At the harmonic transition-state theory on rev-vdW-DF2 level, the elementary step SiI3* + * → SiI2* + I* on tetragonal MoSi2(112) with Si termination (remark: this method missed its lab check on barriers; a pose with a barely broken bond is lower) shows a lg(k_rev/s⁻¹) at 300 °C, site-normalised, unit coverages of 6.7.
According to harmonic transition-state theory on r²SCAN+rVV10//rev-vdW-DF2, the dissociation of adsorbed SiHCl into adsorbed SiCl and H on Mo(111) (remark: the same calculation in rev-vdW-DF2 missed its lab check on barriers; only an estimate, as no saddle converged; a reactant or product has no intact minimum) has a lg(k_rev/s⁻¹) at 300 °C, site-normalised, unit coverages of 3.0.
At the harmonic transition-state theory on RPBE//rev-vdW-DF2 level, the reaction cyclo[C(CH2CH3)(O)CHCHCHCH]* + O* → cyclo[C(CH2CH3)(O)CHCCHCH]* + OH* on Rh(211) shows a lg(k_rev/s⁻¹) at 300 °C, site-normalised, unit coverages of 8.2.
At the harmonic transition-state theory on rev-vdW-DF2 level, decomposition of adsorbed SiH3SiH2 to adsorbed SiH3 and adsorbed SiH2 on the Ru(0001) surface (remark: this method missed its lab check on barriers) shows a lg(k_rev/s⁻¹) at 300 °C, site-normalised, unit coverages of 8.4.
According to harmonic transition-state theory on r²SCAN+rVV10//rev-vdW-DF2, the splitting of SiClN(CH3)2* into N(CH3)2* and SiCl* on the C54-TiSi2(111) surface with silicon as the outermost layer (remark: the same calculation in rev-vdW-DF2 missed its lab check on barriers; a lower minimum than the products' lies just after the saddle) has a lg(k_rev/s⁻¹) at 300 °C, site-normalised, unit coverages of 8.9.
According to harmonic transition-state theory on r²SCAN+rVV10//rev-vdW-DF2, the reaction Co(iPr-amd)2* → Co(CH3CH(CH2)NC(CH3)NCH(CH3)CH3)(iPr-amd)* + H* on Al/Co-terminated CoAl(110) (iPr-amd: N,N'-diisopropylacetamidinate) (remark: the same calculation in rev-vdW-DF2 missed its lab check on barriers; the energy of spin polarization is rev-vdW-DF2's; may be off by tenths of an eV, from the treatment of spin; may be bound too weakly, as this method favours another spin; may be too high, as its change with spin is borrowed; the slab's lower magnetic state isn't used) has a lg(k_rev/s⁻¹) at 300 °C, site-normalised, unit coverages of -0.6.